DFT results

When amorphous Ta80P20 is calculated with r²SCAN (remark: a learned potential made the glass; this method failed its lab check), the κ_tot at 600 K is 8.67 W/(m·K).